Computed values

When the reaction Rh(Me-amd)(CO)2* → Rh(Me-amd)(CO)* + CO* on Rh(111) precovered with 11.4 Al per nm² (1.57 nm² cell, Me-amd: N,N'-dimethylacetamidinate) is calculated with rev-vdW-DF2 (remark: this method missed its lab check on clean surfaces' barriers; the surface itself rearranges; the layer rearranges into a higher form than its reference, and a lower one may exist; an adsorbed state may be short-lived; it may split as it lands; the layer has a lower arrangement that the search missed; the barrier may be far too high, as the path may not begin at the reactant's lowest pose; the search may have missed a lower arrangement of the layer; only an estimate, as no saddle converged), the E<sub>a</sub> from the adsorbed reactant is 0.44 eV. When the reaction SiH4* → SiH3* + H* on Ir(211) precovered with 1.6 acac per nm² (1.82 nm² cell, acac: acetylacetonate) is calculated with rev-vdW-DF2 (remark: this method missed its lab check on clean surfaces' barriers; the layer rearranges into a lower form than its reference; it may split as it lands; the layer has a lower arrangement that the search missed; counts from the reactant's rearranged layer; the search may have missed a lower arrangement of the layer; the saddle is mainly another motion than the bond's breaking; further bonds break past the saddle), the E<sub>a</sub> from the adsorbed reactant is 0.43 eV. When the reaction Ru(CH2CHCH2)2(cod)* → Ru(cyclo[CCH2CH2CHCHCH2CH2CH])(CH2CHCH2)2* + H* on Ru(0001) precovered with 10.1 H per nm² (1.59 nm² cell, cod: 1,5-cyclooctadiene) is calculated with RPBE//rev-vdW-DF2 (remark: the search may have missed a lower arrangement of the layer; the reactant is unbound in this method, so this means little), the E<sub>a</sub> from the adsorbed reactant is 1.89 eV.